First-principles data

According to PBEsol, a tantalum-on-platinum substitution (Ta$_{\mathrm{Pt}}$) in 1T-PtTe$_2$ (1/9 substitution) has an electronic density of states near the Fermi level (within about 0.4 eV) of 0.443 states/eV per atom.
At the SevenNet-0 (machine-learned potential) level, Ni$_4$Pt$_4$Fe$_3$ in No. 71 (remark: doubtful: it relaxed to a cell whose proportions differ from the given one's by over 8%) shows a V/N of 13.1 Å^3/atom.
According to r2SCAN, a neutral vacancy on the antimony sublattice (V$_{\mathrm{Sb}}$) in PdSrSb in No. 109 (30-atom host supercell) has an electronic density of states near the Fermi level (within about 0.4 eV) of 0.438 states/eV per atom.
According to r2SCAN+rVV10, the NiSrF$_4$(0 1 0) surface in No. 36 (thickness t = 7.2 Å) (remark: not the ground state) has a VBM depth below vacuum of 6.21 eV.